Task: estimate the GGA-PBE result for a neutral Ta vacancy in TaNb2N3 (P-6m2) (24-atom cell, from the pure elements) (remark: doubtful: it includes the strain energy of another functional's geometry).
Answer: formation energy 3.53 eV

Q: What does PBE+D3(BJ) give for a neutral Ga-on-Se antisite defect (site 1 of 2) in InGa3Se2S2 (P3m1) (32-atom supercell, referenced to the pure elements) (remark: doubtful)?
A: The formation energy is 2.90 eV.